crystal	symmetry	theory	excess energy of the non-polar reference phase over the polar crystal [meV/atom]
trigonal ordered Hg0.5Cd0.5Te	P3m1	r2SCAN+rVV10	141
monoclinic SeS	C2	r2SCAN+rVV10	193